Calculated properties

Crystal	Space group	Method	net magnetic moment μ [μB per atom]
InYS2	R-3m	r2SCAN+rVV10	0.0
Ir2CaB	P6222	PBE	0.0
CrRb3S4	Ccc2	r2SCAN	0.0
NiVSb2	Pmma	r2SCAN	0.0